Q: What does revTPSS give for tetragonal sodium thiophosphate [P-42_1c]?
A: The enthalpy of formation is -0.94 eV/atom.

Task: estimate the RPBE+D3 result for a sheet of Sb4SeTe5 [P2/m] (1 layer).
Answer: ionization energy 4.61 eV